DFT results

transition-state theory on HSE06-D3(BJ)//r²SCAN+rVV10 predicts that the reaction N-H* + MoCl5 → N-MoCl4* + HCl at a full inhibitor layer of butylamine (bound by BuNH2 → C4H11N*; 1.7 per nm²) on amorphous Si3N4 film surface with NH2 and NH site densities of 4.3 and 4.3 nm⁻², respectively (1.16 nm² surface unit cell, gas-phase pressure of 10 Pa) (remark: not checked against measurements; an unconfirmed saddle; its edge-sharing tetrahedra may be unusually reactive; its electronic state is in doubt; one patch of a glass that a learned potential made; the separated products may be too high; the slab has a lower form; with estimated vibrations) has a log10 of the net rate per site in s⁻¹, ignoring competing reactions (250 °C) of 4.0, a log10 of the net rate per site in s⁻¹, ignoring competing reactions (400 °C) of 4.1 and a log10 of the net rate per site in s⁻¹, ignoring competing reactions (550 °C) of 4.0.
DFT (LDA) gives Hf0.5Zr0.5O2 in the tetragonal P42/nmc phase with 3.12% germanium and 3.12% titanium substitution on the cation sublattice (no applied stress, one SQS realization with cell contents Hf15Zr15GeTiO64) (remark: not checked against measurements) a shortest edge of the pseudocubic cell of 5.007 Å, a middle edge of the pseudocubic cell of 5.014 Å and a longest edge of the pseudocubic cell of 5.101 Å.
DFT (r2SCAN) gives AlN in P6_3mc (wurtzite, under hydrostatic tensile stress) a hydrostatic tensile stress (at 0.8% mean linear strain) of 4.82 GPa, a hydrostatic tensile stress (at 2% mean linear strain) of 11.2 GPa, a hydrostatic tensile stress (at 4% mean linear strain) of 19.8 GPa, a hydrostatic tensile stress (at 6% mean linear strain) of 26.3 GPa, a hydrostatic tensile stress (at 8% mean linear strain) of 31.1 GPa and a hydrostatic tensile stress (at 10% mean linear strain) of 34.5 GPa.
a collision-limit estimate on PBE0-D3(BJ) gives the gas-phase reaction CoCp(CO)(PEt3) → CoCp(PEt3) + CO (remark: not checked against measurements; the functionals disagree widely) a log10 of an upper bound on the high-pressure rate constant in s⁻¹ (200 °C) of 3.8, a log10 of an upper bound on the high-pressure rate constant in s⁻¹ (300 °C) of 6.6 and a log10 of an upper bound on the high-pressure rate constant in s⁻¹ (400 °C) of 8.5.
DFT (r2SCAN) predicts that a silicon dangling bond with back bonds to two oxygen atoms and one silicon atom near the interface of SiO2 with Si0.75Ge0.25(110) strained to match the silicon lattice (1.4 Å into the amorphous SiO2 from interface 1, total charge 0, reaction: Si• + NH3 → Si-NH2 + H) (remark: one path at one site in one model; the released atom ends up bonded, not free; an end point may not be fully relaxed; the path dips below its end; not checked against measurements) has a reaction energy (final less initial state) of -0.50 eV.
r²SCAN+rVV10 predicts that Ti-doped monoclinic Hf0.5Zr0.5O2 (P21/c) with 18.8% of cation sites substituted (no applied stress, one SQS realization with cell contents Hf13Zr13Ti6O64) has a mean Born effective charge of Ti of 5.10 e, a mean Born effective charge of Hf of 5.26 e, a mean Born effective charge of Zr of 5.33 e and a mean Born effective charge of O of -2.63 e.
HSE06-D3(BJ)//r²SCAN+rVV10 predicts that the reaction Si-H* + MoOCl4 → Si-Cl* + MoHOCl3 on H-capped silicon (100)-(2×1) surface, one H on each atom of the dimers (simulation cell cross-section 1.18 nm²) (remark: not checked against measurements) has a reaction energy (from the separated reactants to the adsorbed products) of -0.88 eV, a reaction energy (from the separated reactants to the separated products) of -0.41 eV and a desorption energy of the gaseous product of 0.46 eV.
r²SCAN on r²SCAN+rVV10 geometries predicts that a C atom (bonded to 2 H, C and N; one of 3 alike) of intact adsorbed NEt3 on dehydrated a-SiO2 (strained, exposed Si sites, 1.4 free OH nm⁻²) (θ = 0.69 nm⁻²) (remark: one small patch, and a learned potential made the glass; the surface is metastable, as it has a lower form) has a Bader charge of C (ground state) of 0.28 e, a Bader charge of C (with the core hole, counting its charge) of -0.80 e, an adsorbate's gain of Bader electrons with the core hole (which overstates the charge transfer) of 0.09 and a range of the initial-state C 1s shifts over the like atoms (highest less lowest) of 0.17 eV.
r²SCAN with half a core hole predicts that an O atom (neighbours Ga at 1.82 Å (which has 4 O), Zn at 1.99 Å (4 O), In at 2.06 Å (5 O)) in amorphous In-Ga-Zn oxide (In:Ga:Zn = 2:1:2) (defect-free, quenched sample 1, 1 eV broadening, energy scale calibrated to ZnO's measured peak) (remark: not checked against measurements; a learned potential made the glass) has a peak cross-section of the O K-edge absorption (1st of 3 peaks) of 1.02 Mb, a peak cross-section of the O K-edge absorption (2nd of 3 peaks) of 1.28 Mb and a peak cross-section of the O K-edge absorption (3rd of 3 peaks) of 0.64 Mb.
rev-vdW-DF2 gives the splitting of Al(CH3)2Cl2* into Al(CH3)Cl2* and CH3* on the Al3Ti(110) surface with aluminum as the outermost layer a Al-C distance in the transition state (breaking bond) of 3.68 Å, a magnitude of the transition state's imaginary frequency (rigid slab) of 27 cm-1, a net Bader charge on the adsorbate in the transition state of -0.78 e and a zero-point correction to the forward barrier of -0.02 eV.
r²SCAN+rVV10 gives the reaction C4H10O3P* + H2O → BuPO3H2 + OH* at a full inhibitor layer of butylphosphonic acid (bound by BuPO3H2 + OH* → PC4H10O3* + H2O; 5.6 per nm²) on Cu2O(100) with 5.6 bridging OH per nm² (a model of copper's native oxide) (1.43 nm² cell) (remark: this method missed its lab check on layers' densities and losses) a reaction energy (from the separated reactants to the adsorbed products) of 0.82 eV, a reaction energy (from the separated reactants to the separated products) of 1.31 eV and a desorption energy of the gaseous product of 0.49 eV.
PBE0-D3(BJ) gives the gas-phase reaction SiCl3(OMe) → SiHCl3 + HCHO (remark: not checked against measurements) an activation enthalpy at 298 K (one step) of 327.2 kJ/mol and an activation entropy at 298 K and 1 bar (one step) of -12 J/(mol K).
r²SCAN+rVV10 gives O_Se in free-standing monolayer GaSe a most stable charge with Fermi level in mid gap of 0.00 e.
rev-vdW-DF2 gives lone vanadium atom on a free-standing one-layer 1H-NbS2 membrane with one vacant S column (two S atoms missing) (adatom at its binding site) a Bader charge of V of 0.70 e, a Hirshfeld moment of V of 1.23 μB, a net spin moment of 1.11 μB, a shortest V-S distance of 2.29 Å and a shortest V-Nb distance of 2.59 Å.
DFT (r2SCAN) gives an O atom (neighbours Zn at 2.00 Å (which has 4 O), In at 2.12 Å (4 O), In at 2.16 Å (5 O), In at 2.32 Å (5 O); 3.01 Å from the defect) at an O vacancy (charge +1; the missing O was bonded to 3 In and 1 Zn; nearest metals In at 2.2 Å, In at 2.3 Å, Zn at 2.6 Å, In at 2.6 Å and Ga at 3.3 Å) in amorphous indium gallium zinc oxide with an atomic ratio of In:Ga:Zn = 4:1:1 (remark: not checked against measurements; a learned potential made the glass; it may ionize in a larger cell; this form is never the stable one in HSE06) an isotropic ¹⁷O hyperfine coupling of -106 MHz, a principal ¹⁷O hyperfine value (smallest in size) of -97.0 MHz, a principal ¹⁷O hyperfine value (middle in size) of -97.0 MHz and a principal ¹⁷O hyperfine value (largest in size) of -125 MHz.
optB88-vdW//rev-vdW-DF2 predicts that the reaction BH3* + I* → BH2* + HI* on Mo(321) (remark: the same calculation in rev-vdW-DF2 missed its lab check) has an activation barrier from the separately adsorbed reactants of 2.60 eV.